DFT results

With collision theory for hard spheres 5 Å across, we obtain for the gas-phase reaction Ru(C6H6) + Si(OH)3(Si(OH)3) → Ru(Si(OH)3)2(C6H6) (second reactant: a molecular model of an oxygen vacancy, which is an Si-Si bond; surface modeled: silica) (remark: not checked against measurements; no saddle was found, and the real rate may be far lower; needs a change of spin, so may be far slower) a decadic logarithm of an upper limit on the high-pressure rate constant k∞ (cm³ molecule⁻¹ s⁻¹) on the triplet potential energy surface at 100 °C of -9.6, a decadic logarithm of an upper limit on the high-pressure rate constant k∞ (cm³ molecule⁻¹ s⁻¹) on the triplet potential energy surface at 200 °C of -9.6, a decadic logarithm of an upper limit on the high-pressure rate constant k∞ (cm³ molecule⁻¹ s⁻¹) on the triplet potential energy surface at 300 °C of -9.5 and a decadic logarithm of an upper limit on the high-pressure rate constant k∞ (cm³ molecule⁻¹ s⁻¹) on the triplet potential energy surface at 400 °C of -9.5.
With r²SCAN+rVV10, we obtain for a surface Ru atom (bonded to 9 Ru, and to Cl and Si of the adsorbate; level with the adsorbate-free surface's top heavy atom) beside intact adsorbed SiCl2 on bare Ru(0001) surface (areal coverage of 0.99 per square nanometer) (remark: at best metastable, as a reacted form is lower) a length of the shortest ruthenium–ruthenium bond of 2.59 Å, a longest Ru–Ru bond length of 2.78 Å, a Ru–Cl bond length to the adsorbate of 2.50 Å and a Ru–Si bond length to the adsorbate of 2.83 Å.
With ωB97M-V/SMD//B3LYP-D4 with no outer waters, we obtain for the aqueous conversion of [Fe(C3H4N2)(H2O)5]²⁺ (octahedral, quintet, ligand bound by 1 ring N, protonated at ring N) to [Fe(C3H4N2)(H2O)6]²⁺ (pentagonal bipyramidal, quintet, ligand bound by 1 ring N, protonated at ring N) (balanced by liquid water; ligand, in any protonation state: imidazole) (remark: not checked against measurements) a standard Gibbs free energy change at 25 °C of 31.1 kJ mol⁻¹.
With a collision-limit estimate on r²SCAN-D4//PBE0-D3(BJ), we obtain for the gas-phase reaction SnCl4(NH2Me) → SnCl4 + MeNH2 (remark: not checked against measurements) a log10 of an upper bound on the high-pressure rate constant in s⁻¹ at 200 °C of 8.8, a log10 of an upper bound on the high-pressure rate constant in s⁻¹ at 300 °C of 10.4 and a log10 of an upper bound on the high-pressure rate constant in s⁻¹ at 400 °C of 11.4.
Calculations on the reaction N-H* + SiH3(NiPr2) → N-SiH3* + HNiPr2 (first ligand exchange) on β-Si3N4(0001) with 6.0 NH2 and 6.0 NH per nm² (1.50 nm² cell) with ωB97M-V//r²SCAN+rVV10 with a CCSD(T) cluster correction (remark: r2SCAN+rVV10 missed its lab check on barriers) yield an activation energy from the adsorbed state of 1.53 eV, a relative energy of the transition state (zero = separated reactants) of 0.93 eV, an energy barrier of the reverse surface reaction, from adsorbed products of 1.69 eV and a maximum uphill energy along the full pathway through desorption, from any state to any later one of 1.53 eV.
Calculations on an inhibitor layer of acetic acid (bound by AcOH → C2H3O2* + ½ H2) on bare Pt(111) (1.67 nm² cell) with r²SCAN+rVV10 (remark: this method missed its lab check on layers' densities and losses) yield a full-layer coverage, until sites run out or further molecules gain over 0.5 eV less than the first of 7.2 molecules per nm².
With CCSD(T)//PBE0-D3(BJ), we obtain for the gas-phase reaction ScCl2(OiPr) → ScCl2 + OiPr (remark: not checked against measurements) a reaction enthalpy for bond cleavage at 298 K of 514.1 kJ mol⁻¹.
With B2GP-PLYP-D3(BJ)//ωB97X-D3(BJ), we obtain for the gas-phase dissociative ionization e⁻ + ZrCpF3 → ZrCpF2 + F⁺ + 2 e⁻ (remark: not checked against measurements) a thermodynamic threshold energy at 0 K of 23.81 eV.